Computed values

Within GGA-PBEsol, Ca6CuPdGa6Sn4 (P-62m) (remark: doubtful) is found to have an enthalpy of mixing ΔH_mix from the P-62m end members Ca3PdGa3Sn2 and Ca3CuGa3Sn2 of -2.911 meV atom⁻¹.